Ti₂CuAl (#47) by PET-OMat-S (machine-learned potential) -> polycrystalline shear modulus in the Voigt-Reuss-Hill approximation 53.56 GPa, modulus of elasticity (Hill average) 138.9 GPa, VRH Poisson's ratio 0.296, longitudinal acoustic velocity (polycrystalline average) 6.032 km s⁻¹, transverse sound velocity vt of the polycrystalline aggregate 3.244 km s⁻¹, elastic Debye temperature θD 435.4 K
CoAl₂ (#164) by MEAM (force field) (remark: doubtful: it relaxed to a cell whose proportions differ from the given one's by over 8%) -> polycrystalline shear modulus in the Voigt-Reuss-Hill approximation 58.73 GPa, modulus of elasticity (Hill average) 152.0 GPa, C11 227.7 GPa, C12 115.3 GPa, C13 87.81 GPa, C33 130.2 GPa
Ga2TeSe (P-6m2) by PET-OMAD-S+D3(BJ) (machine-learned potential) -> polycrystalline shear modulus in the Voigt-Reuss-Hill approximation 20.97 GPa, modulus of elasticity (Hill average) 52.91 GPa, C11 84.25 GPa, C12 25.65 GPa, C13 15.62 GPa, C33 58.15 GPa
Cd₂HgSeTe₂ (#156) by revPBE+D3(BJ) -> polycrystalline shear modulus in the Voigt-Reuss-Hill approximation 9.11 GPa, modulus of elasticity (Hill average) 25.66 GPa, C11 67.59 GPa, C12 39.18 GPa, C13 34.43 GPa
ordered CdSi₀.₅Ge₀.₅O₃ (#146) by PET-MAD-S 1.6 (machine-learned potential) -> polycrystalline shear modulus in the Voigt-Reuss-Hill approximation 64.75 GPa, modulus of elasticity (Hill average) 174.1 GPa, C11 353.0 GPa, C12 156.3 GPa, C13 107.5 GPa, C33 260.5 GPa
ordered WS₁.₇₅Te₀.₂₅ (#156) by PET-OMAD-S+D3(BJ) (machine-learned potential) -> polycrystalline shear modulus in the Voigt-Reuss-Hill approximation 52.47 GPa, modulus of elasticity (Hill average) 129.1 GPa, C11 241.8 GPa, C12 62.63 GPa, C13 22.29 GPa, C33 99.77 GPa
Zn2HfSnO6 (R3) by DFT-PBEsol -> polycrystalline shear modulus in the Voigt-Reuss-Hill approximation 78.82 GPa, modulus of elasticity (Hill average) 207.0 GPa, C11 313.7 GPa, C12 148.3 GPa, C13 125.4 GPa
Hf (Fm-3m) by MACE-MPA-0 (machine-learned potential) -> polycrystalline shear modulus in the Voigt-Reuss-Hill approximation 30.42 GPa, modulus of elasticity (Hill average) 83.56 GPa, energy relative to hcp 71.31 meV per atom, VRH Poisson's ratio 0.373, longitudinal acoustic velocity (polycrystalline average) 3.362 km s⁻¹, transverse sound velocity vt of the polycrystalline aggregate 1.511 km s⁻¹; vs lab value: Hf (P63/mmc): Young's modulus = 137.9 GPa, longitudinal speed of sound = 3.86 km/s (ultrasonic); Hf (hcp, P63/mmc): shear modulus = 54.2 GPa (293 K), Poisson's ratio = 0.26 (298 K), transverse speed of sound = 2000 m/s
InGaAl2S6 (Cm) by MACE-MPA-0 (machine-learned potential) -> polycrystalline shear modulus in the Voigt-Reuss-Hill approximation 28.42 GPa, modulus of elasticity (Hill average) 74.37 GPa, VRH Poisson's ratio 0.308, longitudinal acoustic velocity (polycrystalline average) 5.449 km s⁻¹, transverse sound velocity vt of the polycrystalline aggregate 2.869 km s⁻¹, elastic Debye temperature θD 347.8 K
SnPb4Ge5 (I-4m2) by SevenNet-0 (machine-learned potential) -> polycrystalline shear modulus in the Voigt-Reuss-Hill approximation 9.04 GPa, modulus of elasticity (Hill average) 25.31 GPa, C11 53.79 GPa, C12 34.94 GPa, C13 36.75 GPa, C33 54.13 GPa
VCo2Pb (Fm-3m) by PET-OMat-S (machine-learned potential) -> polycrystalline shear modulus in the Voigt-Reuss-Hill approximation 33.80 GPa, modulus of elasticity (Hill average) 94.02 GPa, C11 163.3 GPa, C12 133.3 GPa, C44 57.70 GPa, VRH Poisson's ratio 0.391
AuGaBi₂ (#123) by MACE-MPA-0 (machine-learned potential) -> polycrystalline shear modulus in the Voigt-Reuss-Hill approximation 5.57 GPa, modulus of elasticity (Hill average) 16.19 GPa, VRH Poisson's ratio 0.455, longitudinal acoustic velocity (polycrystalline average) 2.441 km s⁻¹, transverse sound velocity vt of the polycrystalline aggregate 0.702 km s⁻¹, elastic Debye temperature θD 81.31 K